First-principles data

Task: estimate the DD-r²SCAN result for the Al_Hf–Nb_Hf complex in monoclinic HfO2 (most stable geometry for each charge state) (remark: not checked against measurements).
Answer: V_rel (q = 0) -7.8 Å³, formation energy sensitivity to equibiaxial tensile strain in the (001) plane for the defect with charge 0, ∂E_form/∂ε 267 meV/% and ∂E_form/∂ε for [100] uniaxial loading with free lateral relaxation, tensile strain positive, charge 0 56 meV/%

Task: estimate the DFT (PBEsol) result for the point defect Au_i in cassiterite (SnO2) (in the lowest-energy configuration along its migration path) (remark: not checked against measurements).
Answer: defect relaxation volume in charge state +3 at E_F = E_VBM 17.1 Å³ and relaxation volume in charge state +3 with the Fermi level at the conduction band minimum 42.8 Å³

Q: What does HSEsol give for Be on Si's site next to Sc on Si's site in 4H-SiC (P63mc) (in its lowest form at each charge) (remark: not checked against measurements)?
A: The defect relaxation volume in charge state -2 at E_F = E_VBM is 7.4 Å³, the relaxation volume in charge state -2 with the Fermi level at the conduction band minimum is 6.7 Å³, the dE_f/dε_∥ ((001) biaxial strain, tension positive, charge state -2, E_F = E_VBM) is -233 meV/%, the strain derivative of the defect formation energy for uniaxial stress along [100] (tensile strain positive), charge state -2, E_F at the VBM, minimum over defect orientations is -92 meV/% and the max ∂E_form/∂ε for [100] uniaxial stress, tension positive, maximum taken over orientations, charge state q = -2, ε_F = VBM is -90 meV/%.

Q: What does DD-r²SCAN give for the Ge_Si–N_O complex in α-quartz SiO2 (most stable geometry for each charge state) (remark: not checked against measurements)?
A: The defect relaxation volume in charge state -1 at E_F = E_VBM is 7.5 Å³, the relaxation volume in charge state -1 with the Fermi level at the conduction band minimum is -13.1 Å³, the dE_f/dε_∥ ((001) biaxial strain, tension positive, charge state -1, E_F = E_VBM) is -35 meV/%, the strain derivative of the defect formation energy for uniaxial stress along [100] (tensile strain positive), charge state -1, E_F at the VBM, minimum over defect orientations is -23 meV/% and the max ∂E_form/∂ε for [100] uniaxial stress, tension positive, maximum taken over orientations, charge state q = -1, ε_F = VBM is -10 meV/%.